First-principles data

formula, symmetry, theory, remark, enthalpy of mixing ΔH_mix from the P21/m end members Hf₂NiP and Hf₂NiAs [meV atom⁻¹]
ordered Hf₂NiAs₀.₅P₀.₅, P-1, optB88-vdW, doubtful: it includes the strain energy of another functional's geometry, 3.156